| Formula | Space group | Case | Method | Remark | Density of states N(E) averaged over approximately E$_{F}$ ± 0.2 eV [states/eV per atom] |
|---|---|---|---|---|---|
| Bi-IV | Cmce | -2.25% biaxial strain in the (010) plane, other dimensions held | mBEEF | - | 0.509 |
| hexagonal PbZr$_{2}$P | P6$_{3}$/mmc, hexagonal | - | PBEsol | doubtful: the average over energy may be far from the value at the Fermi level itself, and can even change the other way | 0.686 |
| tetragonal Ir$_{3}$FeNb$_{4}$ | I4/mmm, tetragonal | - | rev-vdW-DF2 | - | 1.003 |
| tetragonal MoHf$_{8}$ | I4/mmm, tetragonal | - | r²SCAN | - | 1.462 |